First-principles data

| crystal | case | theory | remark | ν_O-H (harmonic) [cm⁻¹] | interatomic distance of the O–H bond [Å] | Bader charge on H [e] |
|---|---|---|---|---|---|---|
| H at an interstitial site in amorphous In-Ta oxide (In:Ta = 5:1 at. ratio) | charge +1, H bonded to an O whose In neighbours lie at 2.17 and 2.19 Å, next O at 1.79 Å from the H | r²SCAN | a learned potential made the glass; this method's wavenumbers just missed their lab check | 3239 | 0.991 | 0.61 |
| H at an interstitial site in amorphous In-La oxide (In:La = 5:1 at. ratio) | charge -1 (hydroxyl), O–In bond lengths 2.15 and 2.18 Å, O–La 2.64 Å, H to next O 2.35 Å | r²SCAN | a learned potential made the glass; this method's wavenumbers just missed their lab check | 3708 | 0.966 | 0.55 |
| interstitial H in non-crystalline SnO2 | charge -1, H bonded to an O whose Sn neighbours lie at 2.13 and 2.30 Å, next O at 1.81 Å from the H | r²SCAN | a learned potential made the glass; this method's wavenumbers just missed their lab check | 3348 | 0.984 | 0.60 |